Simulation summary

* initially adsorbate-free Cu(111) slab with Cl added at an areal density of 1.5 nm⁻², recoil ejection of Cl from the surface, one trajectory with 3.672 eV imparted along the outward normal to the topmost atom, Cl, held to the surface by 3 Cl-Cu bonds, 0.66 nm² surface cell at 0 K: r2SCAN molecular dynamics F_restoring on Cl at t = 13.45 fs 1.76 eV/Å, F_restoring on Cl at t = 25.25 fs 1.71 eV/Å, F_restoring on Cl at t = 42.32 fs 1.35 eV/Å, F_restoring on Cl at t = 64.02 fs 0.79 eV/Å, F_restoring on Cl at t = 85.92 fs 0.50 eV/Å
* gaseous Mo(NtBu)2Me2, name: bis(tert-butylimido)dimethylmolybdenum: r2SCAN-D4//ωB97X-D3(BJ) (remark: not checked against measurements) vertical IP 7.79 eV, adiabatic IE 7.37 eV, vertical EA 0.08 eV, adiabatic electron affinity (AEA) 0.72 eV, VDE of the anion 1.19 eV
* amorphous InGaZnO₄ cooled from the melt at 3 K/ps, O atom (bonded to 2 In and 2 Zn; 3.26 Å from the defect) at an O vacancy (charge +2; the missing O was bonded to 2 Ga and 2 Zn; nearest metals Ga at 2.1 Å, Zn at 2.2 Å, Zn at 2.3 Å, Ga at 2.3 Å and In at 3.4 Å): HSE06 on r2SCAN geometries (remark: such values missed their lab check; a learned potential made the glass; the sign means little, as η is near 1) ¹⁷O quadrupolar coupling constant C_Q 2.15 MHz
* reaction of IrH(PF₃)₄(g) with 1/4 HCHO(g) to give Ir(s), 4 PF₃(g), 1/4 CH₄(g) and 1/4 H₂O(g): optB88-vdW//rev-vdW-DF2 (remark: this method missed its lab check, putting depositions too far uphill) ΔE_rxn (electronic) 1.42 eV, free energy of reaction, ΔG_r, at 200 °C and a partial pressure of 1 bar for each gas -1.23 eV, free energy of reaction, ΔG_r, at 300 °C and a partial pressure of 1 bar for each gas -1.74 eV, free energy of reaction, ΔG_r, at 400 °C and a partial pressure of 1 bar for each gas -2.24 eV
* a single Cu adatom on two layers of pseudomorphic Mo on W(110): PBEsol (remark: not checked against measurements; the added element's arrangement is assumed) hopping barrier along the easiest diffusion direction 0.259 eV
* rutile TiO₂ (401)[010] symmetric tilt grain boundary: HSE06 (remark: not checked against measurements; may depend on the cell's size; a lower structure may exist; the cut leaves faces that lie above the crystal's plain ones; the boundary is a wide layer) W_sep 1.15 J/m²
* Pca2_1 Hf₀.₅Zr₀.₅O₂ (100) slab in vacuum (2 cation layers), polar along c, alternating Hf/Zr cation planes, lateral lattice relaxed (areas as cut), bare surfaces named after the polarization direction as cut: HSE06 on r2SCAN+rVV10 geometries (remark: not checked against measurements; the film left that phase as it relaxed, and what it became depends on the search; the k-mesh can miss a band edge) surface ionization energy at the positive end of the polarization 9.44 eV, ionization potential (IP) of the negative polar face 9.44 eV, electron affinity (positive polarization face) 2.97 eV, EA (negative polar face) 2.97 eV, calculated E_g (counting any surface states) 6.47 eV
* amorphous GaZnO_x (Ga/Zn = 5/1), Ga atom (bonded to 5 O; 3.12 Å from the defect) at an O vacancy (charge 0; the missing O was bonded to 3 Ga; nearest metals Ga at 1.5 Å, Ga at 1.9 Å, Ga at 2.5 Å, Ga at 3.1 Å and Ga at 3.5 Å): LAK on r2SCAN geometries (remark: such values missed their lab check; a learned potential made the glass) ⁷¹Ga quadrupolar coupling constant C_Q -21.4 MHz
* wurtzite-structure GaN with 33.3% of its cation sites occupied by La, (0001) film, ε_xx = ε_yy = +3%, single SQS cell (Ga₃₂La₁₆N₄₈), single ferroelectric domain: r2SCAN (remark: not checked against measurements) elastic tensor component C11 129 GPa, elastic tensor component C12 63 GPa, elastic tensor component C13 99 GPa, elastic tensor component C33 199 GPa, elastic tensor component C44 46 GPa
* 4H-SiC (#186), Coᵢ, 4H polytype, charge +1, spin 1, about C3v symmetry, nucleus: Si with 4 C at 1.88 to 1.90 Å, 3.78 Å from the atom with the most spin, mean of 3 alike: r2SCAN on HSE06 geometries (remark: the isotropic part lacks core polarization) isotropic HFCC of ²⁹Si -7.45 MHz, ²⁹Si dipolar hyperfine coupling T (A∥ = a_iso + 2T) -0.78 MHz
* hexagonal La2O3 (P-3m1), vacancy of La, net spin 1 μB at charge 0 and 0 μB at charge -1, in a metastable form at charge -1: HISS (remark: the same atoms are lower as another defect; such values missed their lab check) vertical photoluminescence energy for electron capture at charge 0 2.66 eV, E_abs for electron photoemission to the conduction band from q = -1 (vertical) 5.81 eV
* amorphous indium gallium zinc oxide with an atomic ratio of In:Ga:Zn = 1:3:2, Zn atom (bonded to 4 O; 3.60 Å from the defect) (the lower in coupling of 2 such) at an O vacancy (charge +2; the missing O was bonded to 2 In and 1 Zn; nearest metals In at 2.2 Å, In at 2.5 Å, Zn at 2.7 Å, Ga at 3.4 Å and Ga at 3.5 Å): r2SCAN (remark: such values missed their lab check; a learned potential made the glass; includes a lasting rearrangement of the glass) ⁶⁷Zn quadrupolar coupling constant C_Q 20.8 MHz, η (EFG) 0.72
* solid Mo2(C8H18N2)3 (C8H18N2 has SMILES CC(C)[N-]CC[N-]C(C)C), molecular crystal, sp. gr. C2/c, Z(primitive) = 2: rev-vdW-DF2 average Mo–N bond length 1.978 angstrom, mean bridged Mo-Mo distance 2.197 Å, shortest H···H contact between neighboring molecules 2.20 angstrom, closest approach of carbon and hydrogen atoms in different molecules 2.99 angstrom, shortest C···C contact between neighboring molecules 3.66 angstrom
* ZrAuGa (#187), geometry optimized at the r²SCAN level: LAK + Boltzmann transport with a constant relaxation time (remark: the same calculation in r2SCAN missed its lab check on Hall coefficients for a constant mean free path; the mean Hall coefficient's sign depends on the scattering that is assumed) ordinary R_H at 295 K (H ∥ a, low-field limit, negative if electron-like) 23.4 ×10⁻¹⁰ m³/C, weak-field ordinary Hall constant at 295 K for a c-axis field (positive if hole-like) 51.4 ×10⁻¹⁰ m³/C, directionally averaged low-field Hall coefficient R_0 at T = 295 K 32.7 ×10⁻¹⁰ m³/C
* α-cristobalite SiO₂(101) slab with single (Q3) silanols at a coverage of 4.9 nm⁻², N atom (in Cl3H3MoN2; bonded to 2 H and N; donating an H bond to O) of the adsorbed product of the step O-MoCl4* + N2H4 → O-MoCl3(NHNH2)* + HCl (earlier: MoCl5 binds at O-H and loses Cl as HCl), at a coverage of 0.61/nm²: PBEsol ΔSCF on r2SCAN+rVV10 geometries (remark: not checked against measurements; the product may have lower forms) ΔE_B(N 1s) relative to N coordinated by 2 H and one N in N₂H₄ gas -0.23 eV
* TiSi₂ (#70), freestanding 2.98-nm-thick (001)-oriented thin film, slab of 14 atomic planes, indexed with a shortest and c longest: r2SCAN DOS at E_F 0.364 states/(eV atom)
* product complex of the gas-phase ligand exchange Sc(N(CH3)2)3 + AlH3 → ScH(N(CH3)2)2 + AlH2(N(CH3)2), S = 0: r2SCAN-D4//ωB97X-D3(BJ) (remark: not checked against measurements) relative enthalpy at 298 K (vs. separated reactants) -235.5 kJ/mol
* wurtzite AlN (#186), N_Al, charge +1, spin 1/2, about Cs symmetry, nucleus: Al with 4 N at 1.86 to 2.11 Å, 3.12 Å from the atom with the most spin: HSE06 N↑ − N↓ in the atom's Voronoi cell 0.016 electrons, s-projected spin magnetization within the atom's PAW sphere 0.003 electrons, atomic p spin population ρ_p (PAW sphere) 0.006 electrons, integrated d spin density inside the atomic PAW sphere 0.002 electrons
* product complex of the gas-phase reaction Al(CH3CH(CH3)O)(CH3)2 + SiF(OSiH3)3 → Al(CH3)2F + Si(OSiH3)3(OCH(CH3)2), singlet; second reactant: a molecular model of a fluoride; surface modeled: silica: PW6B95-D3(BJ)//ωB97X-D3(BJ) (remark: not checked against measurements) relative enthalpy at 298 K (vs. separated reactants) -136.2 kJ/mol
* O-deficient, Sr-doped monoclinic HfO₂ (P21/c), 3.12% of cation sites holding Sr and 1.56% of O sites empty for charge neutrality, epitaxial constraint: polar phase (001), biaxial strain +1%, orientation of lowest energy for this phase, 1 SQS, Hf₃₁SrO₆₃: r2SCAN+rVV10 (remark: not checked against measurements) mean static relative permittivity at constant strain 18.0, static permittivity normal to the film at fixed strain, with its long axis along the film's normal and its twofold axis in the film's plane 15.2, mean electronic dielectric constant 4.55, smallest principal static relative permittivity, strain-clamped 14.9, second-largest principal static permittivity at constant strain 19.4, largest principal static dielectric constant at fixed strain 19.8
* Mo (#229), freestanding 1.78-nm-thick (110)-oriented thin film, thickness: 8 atomic layers, adsorbate: F (ordered, top side only), coverage: 7.1 atoms/nm²: r2SCAN (remark: not checked against measurements) energy of adsorption per fluorine atom from 1/2 F₂, negative when bound, neglecting zero-point vibrations -4.29 eV
* Rh(acac)(CO) + CH₄ → RhH(acac)(CH₃)(CO) (gas-phase oxidative addition), acac: acetylacetonate: ωB97X-D3(BJ) entropy of the singlet transition state for step 2 of 2 relative to the separated reactants at 298 K and 1 bar -138.9 J/(mol K), zero-point correction to the barrier measured from the separated reactants for step 2 of 2 on the singlet pathway -0.7 kJ/mol
* the reaction CH2C(C)CH2O* + O* → CH2C(C)CHO* + OH* on Ru(10-15): r2SCAN+rVV10//rev-vdW-DF2 (remark: not checked against measurements) reaction energy at infinite separation of the adsorbed species 0.05 eV
* bare Si(100) p(2×2) surface with tilted dimers, surface Si atom (bonded to 3 Si, and to Hf of the adsorbate; 0.1 Å below the adsorbate-free surface's top heavy atom; one of 2 alike) beside intact adsorbed HfCl4, at a coverage of 0.85/nm²: r2SCAN+rVV10 (remark: at best metastable, as a reacted form is lower) minimum Si–Si bond length 2.37 angstrom, largest bond length d(Si–Si) 2.40 angstrom, Si(surface)-Hf(adsorbate) bond distance 2.99 angstrom